First-principles data

When a Co atom (in C6H5CoO; bonded to 6 C, and to 2 Ir of the surface) of reacted CoCp(CO)2 (split into C6H5CoO (on Ir) and CO (on Ir)) on Ir(111), with a quarter layer of O in fcc hollows (2×2) (coverage 0.98 per nm²) is calculated with r2SCAN on r2SCAN+rVV10 geometries (remark: other products may be lower), the Bader charge of Co (ground state) is 0.60 e, the Bader charge of Co (with the core hole, counting its charge) is 0.44 e and the adsorbate's gain of Bader electrons with the core hole (which overstates the charge transfer) is 1.07.

When a Co atom (bonded to 7 C, and to Al of the surface) of intact adsorbed CoCp(CO)2 on clean (110) surface of NiAl (coverage = 1.08/nm2) is calculated with r2SCAN on r2SCAN+rVV10 geometries, the Bader charge of Co (ground state) is 0.25 e, the Bader charge of Co (with the core hole, counting its charge) is 0.22 e and the adsorbate's gain of Bader electrons with the core hole (which overstates the charge transfer) is 0.94.

We ran DFT-r2SCAN on a single interstitial Co atom in a-SiO2 (net charge +3, mean of per-cell minimum-energy sites) (remark: a learned potential made the glass; charge or spin leaves the guest in some cells) and found that its Bader charge of Co is 1.55 e and its net spin moment is 4 μB.

When Co(i) in tantalum metal (Ta) (space group P42/mnm, #136) is calculated with DFT-r2SCAN, the Bader charge of Co is -1.48 e, the magnetic moment of Co is 0.0 μB, the relaxation volume is 11.9 Å³ and the shortest Co-Ta distance is 2.20 Å.

When a surface Co atom (bonded to 7 Si, and to Br of the adsorbate; 0.5 Å below the adsorbate-free surface's top heavy atom) beside reacted HBr (split into Br (on Co and Si) and H (on Co)) on pristine CoSi2(111) terminated by a complete Si–Co–Si triple layer (coverage = 0.91/nm2) is calculated with r2SCAN on r2SCAN+rVV10 geometries (remark: other products may be lower), the Bader charge of Co (ground state) is -0.81 e and the Bader charge of Co (with the core hole, counting its charge) is -0.56 e.

We ran r2SCAN+rVV10 on Co adatom on suspended graphene with a 5-7 tilt grain boundary (misorientation angle 21.8°) (adsorbed state, relaxed) and found that its Bader charge of Co is 0.49 e, its Hirshfeld moment of Co is 2.49 μB, its net spin moment is 2.9 μB and its shortest Co-C distance is 2.12 Å.

We ran DFT-r2SCAN on vacancy-mediated Co diffusion in dimolybdenum carbide (Mo2C) (space group Pbcn, #60) (replacing molybdenum, paired with a molybdenum vacancy, with a < c < b) and found that its Bader charge of Co (in the lowest state) is 0.39 e, its magnetic moment of Co (in the lowest state) is 1.29 μB, its relaxation volume (in the lowest state) is -8.1 Å³ and its shortest Co-C distance (in the lowest state) is 1.98 Å.

When cobalt on an aluminum site at an antiphase domain boundary lying on (110) in rhodium aluminide (RhAl) (space group Pm-3m, #221) (R = 1/2[1-11], after in-plane sliding away from the ideal structure) is calculated with DFT-r2SCAN, the Bader charge of Co (on the site nearest the fault plane) is 0.35 e, the distance from Co to its nearest atom (on the site nearest the fault plane) is 2.57 Å, the Bader charge of Co (far from the fault) is 0.43 e, the distance from Co to its nearest atom (far from the fault) is 2.6 Å and the relaxation volume (far from the fault) is -0.4 Å³.

When a surface Co atom (bonded to 9 Co, and to F of the adsorbate; 0.1 Å above the adsorbate-free surface's top heavy atom; one of 7 alike) beside reacted SF6 (split into F4S (on Co) and 2 × F (on Co)) on bare Co(0001) (coverage 1.19 per nm²) is calculated with r2SCAN on r2SCAN+rVV10 geometries (remark: other products may be lower), the Bader charge of Co (ground state) is 0.18 e, the Bader charge of Co (with the core hole, counting its charge) is 0.05 e, the local spin moment of Co (ground state) is 1.93 μB and the local spin moment of Co (with the core hole) is 0.59 μB.

We ran DFT-r2SCAN on Co diffusing interstitially in tungsten carbide (WC) (space group P-6m2, #187) and found that its Bader charge of Co (in the lowest state) is -0.30 e, its magnetic moment of Co (in the lowest state) is 0.0 μB, its relaxation volume (in the lowest state) is 12.9 Å³, its shortest Co-C distance (in the lowest state) is 1.83 Å and its shortest Co-W distance (in the lowest state) is 2.32 Å.

We ran DFT-r2SCAN on a single interstitial Co atom in a-Al2O3 (charge state q = +2, arithmetic mean over cells) (remark: a learned potential made the glass) and found that its Bader charge of Co (at the start of migration) is 1.32 e, its net spin moment (at the start of migration) is 3 μB, its distance from Co to its nearest atom (at the start of migration) is 1.94 Å and its strain energy of the glass (at the start of migration) is 2.46 eV.

We ran DFT-r2SCAN on Co on Al's site at the top of the slip by [001] on (110) in RuAl (space group Pm-3m) (remark: this method probably overstates the magnetism) and found that its Bader charge of Co (on the site nearest the fault plane) is 0.25 e, its distance from Co to its nearest atom (on the site nearest the fault plane) is 2.418 Å, its Bader charge of Co (far from the fault) is 0.33 e and its distance from Co to its nearest atom (far from the fault) is 2.55 Å.

We ran DFT-r2SCAN on vacancy-mediated Co diffusion in molybdenum monocarbide (MoC) (space group P-6m2, #187) (on the Mo sublattice, in a pair with one Mo vacancy) and found that its Bader charge of Co (in the lowest state) is 0.59 e, its magnetic moment of Co (in the lowest state) is 0.78 μB, its relaxation volume (in the lowest state) is -5.3 Å³ and its shortest Co-C distance (in the lowest state) is 2.18 Å.

When vacancy-mediated Co diffusion in tantalum monocarbide (TaC) (space group Fm-3m, #225) (on the Ta sublattice, in a pair with one Ta vacancy) is calculated with DFT-r2SCAN, the Bader charge of Co (in the lowest state) is 0.82 e, the magnetic moment of Co (in the lowest state) is 1.83 μB, the relaxation volume (in the lowest state) is -4.1 Å³ and the shortest Co-C distance (in the lowest state) is 2.17 Å.

We ran DFT-r2SCAN on vacancy-mediated Co diffusion in tantalum disilicide (TaSi2) (space group P6222, #180) (on the Ta sublattice, in a pair with one Ta vacancy) and found that its Bader charge of Co (at the transition state) is -0.20 e, its magnetic moment of Co (at the transition state) is 0.0 μB, its relaxation volume (at the transition state) is -2.5 Å³, its shortest Co-Si distance (at the transition state) is 2.42 Å and its shortest Co-Ta distance (at the transition state) is 2.95 Å.

We ran DFT-r2SCAN on cobalt on a cadmium site at a coherent twin boundary (CTB) on (111) in cadmium telluride (CdTe) (space group F-43m, #216) (rotation-type twin, total supercell charge 0) and found that its Bader charge of Co (on the site nearest the fault plane) is 0.64 e, its distance from Co to its nearest atom (on the site nearest the fault plane) is 2.636 Å, its Bader charge of Co (far from the fault) is 0.64 e, its distance from Co to its nearest atom (far from the fault) is 2.634 Å and its relaxation volume (far from the fault) is -19.1 Å³.